Calculated properties

CCSD(T)//ωB97X-D3(BJ) run on gas-phase dissociative ionization e⁻ + TeH(SMe) → Te(SMe)⁺ + H + 2 e⁻ (remark: not checked against measurements; a ground state's spin is unsure) finished: thermochemical reaction threshold ΔE(0 K) = 10.74 eV